Simulation summary

DFT (PBEsol) predicts that the lanthanum iron germanide La3Fe2Ge2 (space group Immm) has a bulk modulus B of 79 GPa. PET-OMat-S (machine-learned potential) gives intermetallic Ta2CrCo (space group P4/mmm) a bulk modulus B of 211 GPa.